Q: What does DFT (PBEsol) give for a (001) surface slab of TiTaSn (about 7 Å thick, with Sb for the outermost Sn)?
A: The mean distance to the nearest neighbour is 2.796 Å, the height between the outermost atoms is 4.467 Å and the distance from a replaced site to the nearest atom of the rest of the film is 2.797 Å.

Q: What does HSE06 hybrid DFT give for a neutral Ti self-interstitial in Ti5Pd (P4/mmm, no. 123) (24-atom cell, Ti-rich) (remark: doubtful: it includes the strain energy of another functional's geometry)?
A: The defect formation energy is 3.19 eV.

Q: What does HSE06 hybrid DFT give for a (10-10) slab of Sc6MnAs2 (P-62m, no. 189) (6.2 Å film)?
A: The calculated band gap is 0.00 eV.

Q: What does DFT-LDA give for Co substituting for Pd in a sheet of PdF4 (1 in 4) (remark: doubtful: the moment doesn't fit the electron count, so bands are partly filled on this k-mesh)?
A: The net spin moment of the cell is 2.033 μB and the largest spin moment on one atom is 1.927 μB.

Task: estimate the MS-B86bl result for Nb on the vanadium site in TiV2Si6 (C222, no. 21) (1 in 8) (remark: doubtful: it includes the strain energy of another functional's geometry).
Answer: substitution energy -0.14 eV

Task: estimate the DFT (PBEsol) result for a neutral Ag-on-Mg antisite in SrMgAgZn (R3m) (32-atom cell, from the pure elements).
Answer: defect formation energy 0.10 eV

Q: What does r2SCAN meta-GGA give for Ta3Nb2CrC6 (P3m1, no. 156)?
A: The lattice constant a is 3.150 Å and the lattice constant c is 15.16 Å.

Task: estimate the BEEF-vdW result for Co8InGaAl6 (Fmmm, no. 69) (remark: doubtful: it includes the strain energy of another functional's geometry).
Answer: energy of formation -0.41 eV per atom

Q: What does r2SCAN meta-GGA give for a (100) surface slab of Rh4NiZn (about 13 Å thick (on the ordered crystal's own axes), with Pt for the outermost Ni)?
A: The density of states within about 0.2 eV of the Fermi level is 1.419 states/eV per atom.

Q: What does r2SCAN meta-GGA give for a (010) slab of Cs2BeO2 (C2/m, no. 12) (5.9 Å film)?
A: The electron affinity is 0.62 eV.

Task: estimate the SevenNet-0 (machine-learned potential) result for a (100) slab of MoPtNi2 (I-4m2, no. 119) (3.6 Å film).
Answer: surface energy 2.22 J/m²

Task: estimate the SCAN result for a neutral Ru vacancy (site 2 of 3) in Ti2Ru3Ir3Al4 (Imm2, no. 44) (24-atom cell, from the pure elements) (remark: doubtful: it includes the strain energy of another functional's geometry).
Answer: defect formation energy 2.51 eV